When β-AlGaO3 (C2/m, No. 12) is calculated with DFT-PBE, the volume is 10.4 Å³/atom.

We ran DFT-PBEsol on the (10-10) surface of HfTa2C3 (P-3m1) (5.5 Å film) and found that its density of states within about 0.2 eV of the Fermi level is 0.551 states/eV per atom.

We ran HSE06@PBE on the (010) face of ordered Hf0.75Zr0.25O2 (Immm, No. 71) (10.3 Å thick) and found that its ionization energy is 8.21 eV.

We ran SevenNet-0 (machine-learned potential) on Na2ClF (P4/mmm) and found that its energy of formation is -2.18 eV/atom.

We ran SCAN on YSc2N3 (P-3m1, No. 164) (remark: doubtful: it includes the strain energy of another functional's geometry) and found that its energy of formation is -2.12 eV/atom.

We ran DFT (LDA) on the (100) face of Co3Pd (Imm2, No. 44) (6.4 Å thick) and found that its net moment is 1.43 μB/atom.

When the (110) face of zinc(II) oxide (F-43m, No. 216) (11.3 Å thick) is calculated with DFT-r2SCAN, the surface energy is 1.16 J/m2.

We ran DFT-PBEsol on the (100) face of ScTaAl2 (Pmn2_1, No. 31) (3.8 Å thick) and found that its work function is 3.88 eV.

We ran r2SCAN+SOC on neutral interstitial H (H(i)) in body-centered cubic molybdenum (cell size N_atoms = 32) and found that its density of states within about 0.4 eV of the Fermi level is 0.607 states/eV per atom.

We ran r2SCAN+SOC on HfMoZrTi2N5 (Cm, No. 8) (remark: doubtful: it includes the strain energy of another functional's geometry) and found that its energy of mixing from Hf2ZrTi2N5 and Mo2ZrTi2N5 in the C2/m structure is -9.277 meV/atom.

We ran DFT (LDA) on a sheet of TaSeS (R3m) (2 layers) (remark: doubtful) and found that its work function is 5.01 eV.

We ran AM05 on a neutral Mg monovacancy (VMg) in MgHf (R-3m, No. 166) (cell size N_atoms = 32) and found that its density of states within about 0.4 eV of the Fermi level is 0.851 states/eV per atom.

When In substituting for Ga (site 2 of 5) in Ga5AlAs6 (P3m1) (1 in 15) is calculated with DFT (LDA) (remark: doubtful: it includes the strain energy of another functional's geometry), the substitution energy is 0.33 eV.

When Mo-site In (InMo) (site 2 of 3) in TaMoN2 (P3, No. 143) (sublattice concentration 1/9) is calculated with DFT-PBEsol, the density of states within about 0.4 eV of the Fermi level is 0.427 states/eV per atom.

We ran optB88-vdW on a free-standing 2D crystal of ordered BiBr1.5Cl1.5 (remark: doubtful: it includes the strain energy of another functional's geometry) and found that its energy of mixing from BiBr3 and BiCl3 as such sheets is 1.585 meV/atom.

When InSc3O6 (R3, No. 146) is calculated with SevenNet-l3i5 (machine-learned potential), the volume is 12.3 Å³/atom.

We ran PW91 on the (100) surface of GeSc2SeTe3 (Imm2) (8.6 Å film) and found that its calculated smallest direct gap is 0.594 eV.

When a sheet of 2H-MoTe2 (P63/mmc) (2 layers) is calculated with rev-vdW-DF2, the cleavage energy is 0.38 J/m2.

When Cs2PbSnI4Br2 (Pmmm, No. 47) is calculated with revPBE+D3(BJ), the volume is 45.4 Å³/atom.

When a neutral Mg vacancy (site 2 of 4) in Mg4SnGeSi2N8 (P1) (32-atom cell) is calculated with HSEsol, the calculated widest gap near the Fermi level is 2.406 eV, the calculated gap between filled and empty levels is 0.254 eV, the net spin moment of the cell is 2 μB and the largest spin moment on one atom is 0.463 μB.

When otavite (cadmium carbonate) is calculated with DFT-PBEsol, the calculated widest gap near the Fermi level is 2.814 eV and the calculated gap between filled and empty levels is 2.814 eV.

We ran revTPSS on the (010) face of In2GaPAs2 (Cm, No. 8) (8.3 Å thick) (remark: doubtful: it includes the strain energy of another functional's geometry) and found that its surface energy is 0.51 J/m2.

When a neutral O interstitial in GaAl5P6 (P1) (48-atom cell) is calculated with DFT-r2SCAN, the calculated widest gap near the Fermi level is 1.969 eV and the calculated gap between filled and empty levels is 1.969 eV.

When Se-site Br (BrSe) in a sheet of GeSb2SeTe3 (sublattice concentration 1/4) is calculated with DFT-PBEsol, the lattice constant a is 4.194 Å, the height between the outermost atoms is 10.66 Å, the mean distance from the doped site to its 3 nearest neighbours is 2.893 Å and the change in area per atom is 3.289 %.